[r²SCAN+D3(BJ)] Bi2Te2Se (space group R-3m), sheet, 1L: CBM depth below vacuum = 4.39 eV
[DFT-PBEsol] LiSbSe2, selenium-site sulfur (6-fold site) in a sheet, 1-in-16 replacement: CBM depth below vacuum = 4.44 eV
[DFT-PBE] zinc-blende ZnS: v_L (polycrystal) = 5.259 km/s, transverse wave speed c_T in a polycrystalline solid = 2.819 km/s, Debye temperature Θ_D from the average sound velocity = 344.3 K; vs experiment: longitudinal speed of sound = 5.38 km/s (sphalerite, isotropic polycrystalline average), transverse speed of sound = 2.56 km/s (sphalerite, mean value for mineral), Debye temperature = 315 K (cubic, 300 K)
[PET-MAD-S 1.6 (machine-learned potential)] PbSiGe2 (space group R3m), (11-20) surface, thickness t = 6.3 Å: surface energy = 0.65 J m⁻²
[DFT-PBE] cesium iodide (CsI), (001) film, approximately 8 Å thick, with Tl on the outermost Cs sites: ionization potential = 5.77 eV
[PBE+D3(BJ)] InGaSeTe (space group R3m): formation enthalpy = -0.35 eV/atom
[DFT-PBE] cadmium oxide (CdO) (space group Fm-3m), (001) surface, thickness t = 11.9 Å: surface energy = 0.55 J m⁻²; vs experiment: CdO (Fm-3m): mean surface energy = 0.5 J/m² (rough surface enthalpy from heat of dissolution of powder, heat of solution calorimetry)
[HSE06@PBE] KMgBi (space group P4/nmm), (100) surface, 9.7 Å film: CBM depth below vacuum = 2.71 eV